First-principles data

Calculations on Zr at the Σ7 (321)[-111] symmetric tilt grain boundary in fcc Rh (one solute atom per 0.81 nm²) with DFT-PBEsol (remark: only its sign in r2SCAN was checked against measurements) yield a Rice-Wang embrittlement energy per solute atom, signed negative for embrittlers and positive for cohesion enhancers, solute not redistributed after cleavage of -0.06 eV. With DFT-r2SCAN, we obtain for Bi at the fcc Cu Σ7(111) twist grain boundary (area per solute atom of 1.16 nm²) (remark: only its sign was checked against measurements) a ΔW_sep per solute atom (Rice-Wang), solute at the most stable site of either fracture surface, negative for embrittlement of -2.25 eV and a ΔW_sep (solute at its lowest-energy fracture-surface site) of -0.31 J/m2. Calculations on the W_Ni substitutional defect at the Σ11 (113) symmetric [1-10]-tilt grain boundary in fluorite NiSi2 (area per solute atom of 0.72 nm²) with RPBE (remark: not checked against measurements; the cut leaves faces that lie above the crystal's plain ones) yield a ΔW_sep per solute atom (Rice-Wang), solute at the most stable site of either fracture surface, negative for embrittlement of 0.64 eV. Calculations on Si_Hf at the (011) twin boundary in monoclinic HfO2 (in charge state 0, with 1.13 nm² of boundary area per solute atom) with DD-PBE0 (remark: not checked against measurements; the cut leaves faces that lie above the crystal's plain ones) yield a ΔW_sep per solute atom (Rice-Wang), solute at the most stable site of either fracture surface, negative for embrittlement of -0.15 eV. Calculations on Ru substituting for Si at the (103)[010] symmetric tilt grain boundary in C11b MoSi2 (one solute atom per 0.99 nm²) with RPBE (remark: not checked against measurements) yield a ΔW_sep per solute atom (Rice-Wang), solute at the most stable site of either fracture surface, negative for embrittlement of -0.27 eV. With DFT-r2SCAN, we obtain for Be at the bcc Mo Σ5 (310)[001] symmetric tilt GB (area per solute atom of 0.78 nm²) (remark: only its sign was checked against measurements) a Rice-Wang embrittlement energy per solute atom, signed negative for embrittlers and positive for cohesion enhancers, solute not redistributed after cleavage of 0.01 eV and a change in ideal work of separation per area, solute remaining where cleavage leaves it of 0.00 J/m2.